Simulation summary

DFT (r2SCAN) gives neutral antisite aluminum on the silver sublattice in LaAg2Al3 (space group P6/mmm) (36-atom simulation cell) an average outward relaxation of the first-neighbor shell around the defect of -0.015 Å and a maximum host-atom displacement of 0.083 Å.
r2SCAN+SOC predicts that the (111) surface of Ra2Sn (space group Fm-3m) (4.9 Å film) has an electron affinity (EA) of 2.0 eV.